First-principles data

vapor-phase conversion of HfH2F2 and AlH3 into HfH3F and AlH2F by exchange of ligands; ωB97X-D3(BJ); newly formed Hf–H bond distance in product 1 1.85 angstrom; MBO of the newly formed Hf–H bond in product 1 0.96; partial atomic charge (Hirshfeld) on Hf in product 1 0.81 e; Al–F internuclear separation for the new bond in the second-listed product 1.66 angstrom; Mayer bond order (MBO) of the newly formed Al–F bond in the second product 1.08; partial atomic charge of aluminum in the second product (Hirshfeld method) 0.61 e